DFT results

crystal; symmetry; theory; ΔE_f [eV/atom]
SrMg2Lu; P4/mmm; r²SCAN; -0.02